r2SCAN+rVV10, averaged at 300 K run on BaSnS2 (space group P21/c) finished: average effective mass of holes = 0.59 m_e
r2SCAN run on Cs2PdP2 (space group Cmcm) finished: electronic part of the relative permittivity at the r²SCAN level = 6.67
HSE06 run on MgOsZnH6 (space group F-43m) finished: calculated bandgap energy = 3.9 eV
r2SCAN+rVV10 run on AlSbO3 (space group P-31m) finished: formation energy per atom = -2.4 eV atom⁻¹